Computed values

Rh₂VNb₅ in #115 by r²SCAN -> density of states at the Fermi level 0.57 per eV per atom
SnLa₂Se in #141 by r2SCAN+rVV10 -> density of states at the Fermi level 0.22 per eV per atom
Ce4Sn3Si in Pm by r²SCAN -> density of states at the Fermi level 0.36 per eV per atom
ZnRh₆Ti₅ in #71 by r²SCAN -> density of states at the Fermi level 0.80 per eV per atom
RuNiSc₆ in #139 by r²SCAN -> density of states at the Fermi level 0.68 per eV per atom
Y2Fe5Si4 in Fmmm by r²SCAN -> density of states at the Fermi level 0.38 per eV per atom
Ga₆ScY₂ in #191 by r²SCAN -> density of states at the Fermi level 0.38 per eV per atom
InZn₅La₁₂ in #71 by r²SCAN -> density of states at the Fermi level 1.01 per eV per atom
low-temperature Al₁₁Mn₄ by r²SCAN -> density of states at the Fermi level 0.30 per eV per atom
Cr₂Ti₂C₃ in #12 by r²SCAN -> density of states at the Fermi level 0.44 per eV per atom
In₃Pd₂Ba₈ in #12 by r²SCAN -> density of states at the Fermi level 0.77 per eV per atom
Sn₂AgSeS₃ in #166 by r2SCAN+rVV10 -> density of states at the Fermi level 0.43 per eV per atom
PtRh₅Zr₆ in #71 by r²SCAN -> density of states at the Fermi level 0.80 per eV per atom
ScHf2Ga2 in P4/mbm by r²SCAN -> density of states at the Fermi level 0.69 per eV per atom
Cu₉Mg₂La in #194 by r²SCAN -> density of states at the Fermi level 0.38 per eV per atom
BiY₄PTe₂ in #10 by r2SCAN+rVV10 -> density of states at the Fermi level 0.41 per eV per atom